[DFT (r2SCAN)] HfPt5Si (P4/mmm): reflectivity for light of wavelength 450 nm = 62 %, reflectivity for light of wavelength 550 nm = 56 %, reflectivity for light of wavelength 633 nm = 59 %, reflectivity for light of wavelength 650 nm = 59 %
[DFT (r2SCAN)] cubic Be4RuMn (F-43m): reflectivity for light of wavelength 450 nm = 56 %, reflectivity for light of wavelength 550 nm = 58 %, reflectivity for light of wavelength 633 nm = 52 %, reflectivity for light of wavelength 650 nm = 52 %